Calculations on MnCu3Te4 (P-43m) with DFT-r2SCAN (remark: doubtful) yield a bulk modulus of 31 GPa. With MACE-MPA-0+D3(BJ) (machine-learned potential), we obtain for Mg2Hg2S3Te (R3m) a bulk modulus of 47 GPa. Calculations on Zr7AlN2 (Fm-3m) with DFT-HSE06 yield a bulk modulus of 149 GPa. With PBEsol+D3(BJ), we obtain for KLiTlP (R3m) a bulk modulus of 28 GPa. Calculations on Ta2Nb7 (C2/m) with PET-OMAD-S (machine-learned potential) yield a bulk modulus of 153 GPa. Calculations on AgCl (silver chloride) (R3m) with DFT-PBEsol yield a bulk modulus of 39 GPa. When AgCl (rock salt, Fm-3m) is measured, the bulk modulus is 44.17 GPa (single crystal, from stiffness constants). With DFT-r2SCAN, we obtain for Mg5Ag6Cd (Immm) a bulk modulus of 74 GPa. Calculations on MnRhCoAl (P-42m) with DFT-PBEsol yield a bulk modulus of 209 GPa. With PET-OMat-S (machine-learned potential), we obtain for NbRu2Cu (P4/mmm) a bulk modulus of 217 GPa. Calculations on Y3CuSe6 (P-1) with N12 yield a bulk modulus of 50 GPa. Calculations on SrPtTeO6 (P312) with DFT-r2SCAN yield a bulk modulus of 108 GPa. Calculations on BaScTe2F (P4/mmm) with DFT-PBEsol yield a bulk modulus of 55 GPa. Calculations on Ca2HFBr2 (P-4m2) with PET-MAD-S 1.6 (machine-learned potential) (remark: doubtful: it relaxed to a cell whose proportions differ from the given one's by over 8%) yield a bulk modulus of 30 GPa. With SevenNet-0 (machine-learned potential), we obtain for Cr4AuGeC2 (P-6m2) a bulk modulus of 209 GPa. With DFT-HSE06, we obtain for hcp aluminum a bulk modulus of 79 GPa. In experiments on Al (Fm-3m), the bulk modulus is 75.5 GPa (99.996% purity). Calculations on L21 MgNi2Sb with DFT-r2SCAN yield a bulk modulus of 129 GPa. With MACE-MPA-0 (machine-learned potential), we obtain for CoAl2 (I4/mmm) a bulk modulus of 156 GPa. With PET-OMat-S (machine-learned potential), we obtain for Hf2AlSi2 (Immm) a bulk modulus of 138 GPa. Calculations on ZrGe2O6 (P-31m) with DFT-r2SCAN yield a bulk modulus of 235 GPa. With vdW-DF3-opt2, we obtain for Hg2MgSeTe2 (P3m1) a bulk modulus of 39 GPa. With DFT-PBEsol, we obtain for Cs2LiRhF6 (P-3m1) a bulk modulus of 27 GPa. With MACE-MPA-0 (machine-learned potential), we obtain for In6NP4As (P3m1) a bulk modulus of 65 GPa. Calculations on Li2CdTl (F-43m) with PET-OMAD-S (machine-learned potential) yield a bulk modulus of 38 GPa. Calculations on Nb2PdS4 (C2/m) with PET-MAD-S 1.6 (machine-learned potential) yield a bulk modulus of 87 GPa. Calculations on Ca3SeTe2 (P-3m1) with DFT-r2SCAN yield a bulk modulus of 43 GPa. Calculations on Zr3In2Ga (P4/mmm) with DFT-PBEsol yield a bulk modulus of 108 GPa. With PET-OMat-S (machine-learned potential), we obtain for Ru3Ni2Cu (P4mm) a bulk modulus of 218 GPa. With PET-OMat-S (machine-learned potential), we obtain for CePtGa2 (Cmcm) a bulk modulus of 95 GPa. With DFT-PBEsol, we obtain for BaSrGe2Se4 (P2/m) a bulk modulus of 52 GPa. Calculations on Nb2Ga (I4/mmm) (in the unit cell of Nb2Sn) with PET-MAD-S 1.6 (machine-learned potential) yield a bulk modulus of 96 GPa. Calculations on Mn4CuTe8 (F-43m) with DFT-r2SCAN yield a bulk modulus of 39 GPa. With DFT-PBEsol, we obtain for Co2Sn3Pb (Pn-3m) a bulk modulus of 100 GPa.